Crystal  Functional  Result
O* on W(110)  BEEF-vdW (VASP, free layers: 2, k points: 12, layers: 4, spin orbit: False)  O adsorption energy at 1/4 ML -4.07 eV; upright O vibration at 1/4 ML 493 cm⁻¹
oxygen adsorbed on a single atomic layer of titanium over iridium on platinum (111) subjected to +0.6% strain  RPA (GPAW, free layers: 2, layers: 4)  O adsorption energy at 1/4 ML -6.26 eV
O adsorbed on monolayer Pd on Pt(111) under -2% strain  the mean of r2SCAN and BEEF-vdW  O adsorption energy at 1/4 ML -1.13 eV; change in work function at 1/4 ML 0.58 eV; energy of swapping the top two layers under oxygen 0.038 eV/atom
oxygen on a monolayer of Tc on Cu on Ru(0001)  the mean of r2SCAN and BEEF-vdW  O adsorption energy at 1/4 ML -3.71 eV; change in work function at 1/4 ML -0.06 eV; energy of swapping the top two layers under oxygen 0.083 eV/atom
oxygen on a +2% strained copper (111) surface with a layer of nickel just beneath the top atomic layer  the mean of r2SCAN and BEEF-vdW  O adsorption energy at 1/4 ML -1.68 eV; upright O vibration at 1/4 ML 453 cm⁻¹; energy of swapping the top two layers under oxygen -0.36 eV/atom
O adsorbed on monolayer Pd on Rh(111) under -1% strain  the mean of r2SCAN and BEEF-vdW  O adsorption energy at 1/4 ML -0.93 eV; energy of swapping the top two layers under oxygen -0.17 eV/atom
oxygen adsorbed on a single atomic layer of rhodium over iridium on gold (111) subjected to +1% strain  the mean of r2SCAN and BEEF-vdW  O adsorption energy at 1/4 ML -2.35 eV; O adsorption energy from 1/4 to 1/2 ML -1.98 eV; energy of swapping the top two layers under oxygen -0.13 eV/atom
oxygen on Cu(111) at +5% strain  RPA (VASP, free layers: 2, k points: 12, layers: 6)  O adsorption energy at 1/4 ML -1.90 eV
O* on Os(0001)  BEEF-vdW (VASP, free layers: 2, k points: 12, layers: 4)  O adsorption energy at 1/4 ML -2.41 eV; O adsorption energy from 1/4 to 1/2 ML -1.95 eV; O adsorption energy from 1/2 to 1 ML -1.32 eV
O adsorbed on monolayer Cu on Ru(0001) under +3% strain  BEEF-vdW (VASP, free layers: 2, k points: 12, layers: 4)  O adsorption energy at 1/4 ML -1.78 eV; O adsorption energy from 1/4 to 1/2 ML -0.77 eV; O adsorption energy from 1/2 to 1 ML 0.56 eV
oxygen adsorbed on a single atomic layer of rhodium over ruthenium on silver (111) subjected to +1.6% strain  the mean of r2SCAN and BEEF-vdW  O adsorption energy at 1/4 ML -2.11 eV; O adsorption energy from 1/4 to 1/2 ML -1.94 eV; O adsorption energy from 1/2 to 1 ML -0.9 eV; change in work function at 1/4 ML 0.86 eV; upright O vibration at 1/4 ML 414 cm⁻¹; energy of swapping the top two layers under oxygen 0.22 eV/atom
oxygen on a monolayer of Rh on Ru(0001)  the mean of r2SCAN and BEEF-vdW  O adsorption energy at 1/4 ML -1.86 eV; upright O vibration at 1/4 ML 466 cm⁻¹; energy of swapping the top two layers under oxygen -0.065 eV/atom
oxygen adsorbed on a single atomic layer of rhodium over ruthenium on osmium (0001) subjected to +1.6% strain  the mean of r2SCAN and BEEF-vdW  O adsorption energy at 1/4 ML -1.98 eV; O adsorption energy from 1/4 to 1/2 ML -1.38 eV; energy of swapping the top two layers under oxygen 0.006 eV/atom
oxygen on a monolayer of Pd on Ir(111)  BEEF-vdW (Quantum ESPRESSO, free layers: 2, k points: 12, layers: 4)  O adsorption energy at 1/4 ML -0.84 eV; O adsorption energy from 1/4 to 1/2 ML -0.14 eV
oxygen adsorbed on a single atomic layer of platinum over palladium on zinc (0001) subjected to +4% strain  BEEF-vdW (Quantum ESPRESSO, free layers: 2, k points: 12, layers: 4)  O adsorption energy at 1/4 ML -0.96 eV
oxygen on a monolayer of Zn on Os(0001)  BEEF-vdW (VASP, free layers: 2, k points: 12, layers: 4, spin orbit: False)  O adsorption energy at 1/4 ML -1.80 eV; upright O vibration at 1/4 ML 399 cm⁻¹